crystal; space group; system; functional; calculated band gap [eV]
In₂MgP₂; P6₃/mmc, hexagonal; -; r²SCAN; 0.00
SbAsP₆; R3, rhombohedral; -; r²SCAN; 1.00
BeMgSe₂; P3m1, trigonal; (112̄0) facet, 11.6 Å thin film; PBEsol; 2.86
Ni2AuIn4; R-3m; -; HSE06; 0.00
Mo₂CrCN₂; P6̄m2, hexagonal; -; r²SCAN+rVV10; 0.00
SnZrS₄; Cm, monoclinic; 2D sheet, layer count 1; HSE06+D3; 1.20
Pd5Au4Bi; P4/mmm; (110) surface, 9.5 Å film; WC; 0.00
YAgAl4Ge2; R-3m; (11-20) surface, 10.5 Å film; HSE06; 0.00